Calculated properties

According to HSE06 hybrid DFT, C₁₂H₁₆BN₆NaS₃ in P1̄ has a computed band gap of 4.2 eV.